DFT results

According to an index that was given by hand, cubic Cu$_{3}$WO$_{6}$ [Pa$\bar{3}$] (gap: HSE06, wavelength: 193, period: 100, width: 30, height: 150) (remark: with an index that was given by hand) has an optical transmission through the wire-grid polarizer (WGP) at 193 nm of 28 %, a refractive index n of the film at 193 nm of 2.21 and a k$_{film}$(193 nm) of 1.16.